First-principles data

With HSE06, we obtain for a (010)-oriented surface of monoclinic Au2Rb4O (C2/m) (4.3 Å film) a calculated E_gap of 2.1 eV.
Calculations on a (100)-oriented surface of tetragonal Au2RhSc (I-4m2) (8.1 Å film) with r2SCAN yield a calculated E_gap of 0.0 eV.
Calculations on orthorhombic DySI (Pmmn) with HSE06+D3(BJ) (remark: not the ground state; doubtful) yield a calculated E_gap of 3.3 eV.
Calculations on a (100) film of Hf2In5 (about 10 Å thick, with Mg for the outermost In) with HSE12 yield a calculated E_gap of 0.0 eV.
Calculations on a (010)-oriented surface of triclinic GaCsCl3 (P-1) (19.9 Å film) with r2SCAN yield a calculated E_gap of 4.4 eV.
Calculations on a (001)-oriented surface of monoclinic Ti4C2O (C2/m) (9.2 Å film) with BEEF-vdW yield a calculated E_gap of 0.0 eV.
With HSE06, we obtain for a (110)-oriented surface of monoclinic Bi3Te2Se2 (C2/m) (4.2 Å film) a calculated E_gap of 0.0 eV.
Calculations on a slab model of the (100) surface of Sn2NiAuBa (about 9 Å thick (on the ordered crystal's own axes)) with HSE06 yield a calculated E_gap of 0.0 eV.
With vdW-DF, we obtain for cubic vanadium (Fd-3m) a calculated E_gap of 0.0 eV. In the lab, V (Im-3m) shows a band gap of 0 eV (a metal, no gap).
Calculations on a (001)-oriented surface of monoclinic IrCuS2 (C2/m) (12.2 Å film) with HSE06 yield a calculated E_gap of 1.2 eV.
With PBEsol, we obtain for the (11-20) surface of Cd2SnS2Se (P3m1) (5.9 Å film) a calculated E_gap of 0.0 eV.
With LAK, we obtain for orthorhombic Mg8S3O2SeTe2 (Pmm2) a calculated E_gap of 0.6 eV.
Calculations on a (100)-oriented surface of orthorhombic rubidium hydrogen sulfide (Cmcm) (4.9 Å film) with PBEsol yield a calculated E_gap of 3.1 eV.
With HISS, we obtain for a sheet of Sb3AsS6 (Pmc21) (1 layer) a calculated E_gap of 1.8 eV.
Calculations on a (001) film of VPd (about 12 Å thick, with Co for the outermost Pd) with HSE03 yield a calculated E_gap of 0.0 eV.
With r2SCAN-L, we obtain for PtSeTe (P21/m) a calculated E_gap of 0.0 eV.
Calculations on the (10-10) surface of Au5Sn (R32) (8.8 Å film) with PBEsol yield a calculated E_gap of 0.0 eV. As measured, bulk Au5Sn (R32) has a band gap of 0 eV (a metal, no gap).
Calculations on the (11-20) surface of CaSn2 (R-3m) (11.1 Å film) with PBEsol yield a calculated E_gap of 0.0 eV.
With r2SCAN+SOC, we obtain for CaPdCuGa2 (I-4m2) a calculated E_gap of 0.0 eV.
With HSE06, we obtain for a (100)-oriented surface of tetragonal Co2La2Mg (P4/mbm) (10.9 Å film) a calculated E_gap of 0.0 eV.
With HSE06, we obtain for a (110)-oriented surface of cubic TlSr (Pm-3m) (8.5 Å film) a calculated E_gap of 0.0 eV.
Calculations on orthorhombic Sc2S2Se (Immm) with HSE06 yield a calculated E_gap of 2.1 eV.
Calculations on a (10-11)-oriented surface of trigonal Ag2Pt (P-3m1) (6.9 Å film) with HSE06 yield a calculated E_gap of 0.0 eV.
Calculations on tetragonal RhWMoTi3 (I4/mmm) with MS2 yield a calculated E_gap of 0.0 eV.